m-HfO2, Lu–Ti defect pair (Lu_{Hf}–Ti_{Hf}), charge +2, spin 3/2, about C1 symmetry, nucleus: Ti with 7 O at 1.83 to 2.21 Å, part of the defect, 2.12 Å from the atom with the most spin | HSE06 (remark: not checked against measurements) | ⁴⁷Ti quadrupolar coupling constant: -35.9 MHz | EFG asymmetry parameter η: 0.83
rutile (TiO2), Mg–vacancy defect pair (Mg_{Ti}–V_{O}), charge -1, spin 1/2, about C1 symmetry, nucleus: Ti with 6 O at 1.91 to 2.03 Å, 3.53 Å from the atom with the most spin, mean of 2 alike | r²SCAN on HSE06 geometries (remark: not checked against measurements) | ⁴⁷Ti quadrupolar coupling constant: -13.5 MHz